Al3In2As5 (Imm2) by HSE06 -> formation energy -0.51 eV per atom
HfZrZn₂ (P4mm, tetragonal) by LAK -> formation energy -0.15 eV per atom
HgP₂ (P6₃/mmc, hexagonal) by HSE06 (remark: doubtful: it relaxed to a cell whose proportions differ from the given one's by over 8%) -> formation energy 0.02 eV per atom
Al₂BNP₂ (Cm, monoclinic) by rVV10 (remark: doubtful: it includes the strain energy of another functional's geometry) -> formation energy -0.61 eV per atom
TiAuZnAl (Pmmm, orthorhombic) by LDA -> formation energy -0.47 eV per atom
InPbSb2 (R-3m) by AM05 -> formation energy 0.03 eV per atom
Zr₃C₂ (R3m, rhombohedral) by HSE06 (remark: doubtful: it includes the strain energy of another functional's geometry) -> formation energy -0.85 eV per atom
TaCu2Al (Fm-3m) by r2SCAN -> formation energy -0.03 eV per atom
NbRh2Zn (P4/mmm) by r2SCAN -> formation energy -0.49 eV per atom
LiZnBiF₆ (P3, trigonal) by SevenNet-0 (machine-learned potential) -> formation energy -2.42 eV per atom
K₄PdPtS₄ (Cm, monoclinic) by PET-OMat-S (machine-learned potential) -> formation energy -0.93 eV per atom
NiV (Pm3̄m, cubic) by vdW-DF2 -> formation energy 0.00 eV per atom
MoPt (P4/nmm, tetragonal) by r2SCAN -> formation energy -0.23 eV per atom
MnCo₃B₂ (Fmm2, orthorhombic) by r2SCAN+rVV10 -> formation energy -0.30 eV per atom
MgHgZn₂S₄ (I4̄2m, tetragonal) by PET-OMat-S+D3(BJ) (machine-learned potential) -> formation energy -0.85 eV per atom
ScHf₃N₂S₂ (P3m1, trigonal) by r2SCAN -> formation energy -1.81 eV per atom
Cs₄Pt₂S₂TeSe (Cm, monoclinic) by PBEsol -> formation energy -0.89 eV per atom
V₄NbSi₄ (I4/m, tetragonal) by r2SCAN+SOC -> formation energy -0.09 eV per atom
Rb₂NaZrOF₅ (I4mm, tetragonal) by SevenNet-l3i5 (machine-learned potential) -> formation energy -3.13 eV per atom
Ti₄Ta₄SiGe₃ (Amm2, orthorhombic) by r2SCAN -> formation energy -0.53 eV per atom
Pd₂PtAu (P4/mmm, tetragonal) by SevenNet-0 (machine-learned potential) -> formation energy -0.04 eV per atom
TlPSSe₂ (Immm, orthorhombic) by LDA (remark: doubtful: it relaxed to a cell whose proportions differ from the given one's by over 8%) -> formation energy -0.21 eV per atom
Al₄HfTiO₁₀ (Amm2, orthorhombic) by LDA (remark: doubtful: it includes the strain energy of another functional's geometry) -> formation energy -3.50 eV per atom
Ti4Co2Al3Ga3 (I4/mmm) by r2SCAN+rVV10 -> formation energy -0.46 eV per atom